We ran r2SCAN meta-GGA on a B dopant on a C site (B_C) in rhombohedral zirconium indium carbide Zr6InC (R-3) (1 in 4) and found that its unit-cell parameter a is 8.650 Å, its c-axis lattice parameter is 7.845 Å, its average bond length at the dopant site (6 nearest neighbors) is 2.310 Å and its relative change in volume per atom is 0.579 %.